{"compound": "unsupported (112) nanosheet comprising 8 cationic layers of t-HfO2 (P42/nmc)", "system": "indexed on a 3.6 × 3.6 × 5.2 Å cell, at -1.5% biaxial strain, bare", "method": "r²SCAN on r²SCAN+rVV10 geometries", "remark": "not checked against measurements; it may have no barrier to the lower form; only metastable", "surface energy γ (mean of both faces, relative to the equally strained crystal) [J/m^2]": 1.74, "ΔE vs. unstrained bulk m-phase (P21/c) [meV per cation]": 646.2, "magnitude of the vacuum-level step across the film [eV]": 0.00}
{"compound": "a free-standing (-111) film of 3 cation layers cut from monoclinic (P21/c) ZrO2", "system": "bare", "method": "PBEsol on r²SCAN+rVV10 geometries", "remark": "not checked against measurements", "surface energy γ (mean of both faces) [J/m^2]": 1.08, "E − E(bulk monoclinic P21/c) [meV per cation]": 500.4, "magnitude of the vacuum-level step across the film [eV]": 0.00}